Computed values

formula	symmetry	case	functional	remark	result
Ag2MgSnSe4 (silver magnesium tin selenide)	I-42m	-	hybrid DFT (HSE06)	-	computed band gap 1.02 eV
TiTcSi (titanium technetium silicide)	Pnma	-	DFT (r2SCAN)	-	shear modulus 105 GPa; Young's modulus 269 GPa
Na7O2(PO4)	Pna2_1	(201)-oriented surface	DFT-PBEsol	may be polar	surface energy 0.53 J/m²
zircon-type ScVO4	-	-	r2SCAN+U	-	shear modulus 47 GPa; Young's modulus 129 GPa
intermetallic TaCo4Ga3(001) surface	Pmmn	-	RPBE	on (001), O next to Co and Ga, H to Co	energy of H2O's fragments side by side in RPBE 0.22 eV
LiMg2InO4 (lithium magnesium indium oxide)	I4/mmm	-	r2SCAN+rVV10	-	energy of formation -2.49 eV per atom
InZr3S6 (indium zirconium sulfide)	R-3	(0001)-oriented surface	r2SCAN+rVV10	-	surface energy 0.14 J/m²
LaCrTeO6	P-31c	-	DFT (r2SCAN)	-	energy of formation -2.35 eV per atom
Ti3V5Co8Cu3Si8(142) surface	Pmm2	NSP calculation	DFT (r2SCAN)	may be polar	surface energy 2.40 J/m²
Ca7Ge2S6	R-3m	-	r2SCAN+rVV10	-	energy of formation -2.08 eV per atom
TbCu2In	Fm-3m	-	DFT (r2SCAN)	-	energy of formation -0.38 eV per atom
NaCaAlH2F4	P321	-	hybrid DFT (HSE06)	-	computed band gap 5.06 eV
La2Mg36O39	P-4m2	-	r2SCAN+U	-	volume 10.0 Å³ per atom
Ni22Ge7S4	Cm	-	r2SCAN+rVV10	-	computed band gap 0.00 eV
Cs11NaMg2Ge16 (cesium sodium magnesium germanide)	P2_1	-	the study of doping limits (r2SCAN, against HSE06's band edges)	-	p-type doping limit above the valence-band top 1.01 eV; n-type doping limit below the conduction-band bottom 0.74 eV; lower doping limit 0.74 eV
EuAg7GaSn3Te4Se8	P1	-	r2SCAN+rVV10	-	density 6.00 g/cm³; energy above competing phases 92 meV/atom; cohesive energy 3.28 eV/atom